Calculated properties

Lu4C3 (space group I-43d); r²SCAN; bulk modulus: 100 GPa
antifluorite Li2S (space group Fm-3m); r²SCAN; bulk modulus: 42 GPa; vs experimental value: bulk modulus = 52 GPa
Mo3Hf2Si (space group P6_3/mmc); r²SCAN; bulk modulus: 193 GPa
Nb9TaSc10O40 (space group P2); r²SCAN; bulk modulus: 181 GPa
VO(SO4) (space group P21/c); r²SCAN; bulk modulus: 52 GPa
NbTlSe3 (space group P2_1/c); r²SCAN+rVV10; bulk modulus: 35 GPa
TiZrN2 (space group R-3m); r²SCAN; bulk modulus: 270 GPa
Be3Ni2Ge (space group P-3m1); r²SCAN; bulk modulus: 169 GPa
Cu3TlO2 (space group I4/mmm); r²SCAN+U; bulk modulus: 40 GPa
Hf3NH3 (space group R3m); r²SCAN; bulk modulus: 183 GPa
Zn2Ag3Fe3 (space group P4/mmm); r²SCAN; bulk modulus: 120 GPa
LiGaN (space group P-3m1); r²SCAN; bulk modulus: 111 GPa